First-principles data

| Compound | Space group | Method | Remark | Highest phonon wavenumber at q = 0 (without LO–TO splitting) [cm-1] |
|---|---|---|---|---|
| Si3As4 | P-43m, no. 215 | r2SCAN | without LO-TO splitting | 431 |
| MnAgPO4 | P-1, no. 2 | r2SCAN+U | without LO-TO splitting | 1118 |